Mg-doped polar orthorhombic Hf$_{0.5}$Zr$_{0.5}$O$_{2}$ (Pca2₁) with Mg on 3.12% of cation sites and charge-compensating vacancies on 1.56% of O sites, epitaxial constraint: polar phase (001), biaxial strain +3%, orientation of lowest energy for this phase, 1 SQS, Zr$_{16}$Hf$_{15}$MgO$_{63}$ | DFT-PBEsol (remark: not checked against measurements) | shortest edge of the pseudocubic cell: 4.945 Å | middle edge of the pseudocubic cell: 5.184 Å | longest edge of the pseudocubic cell: 5.391 Å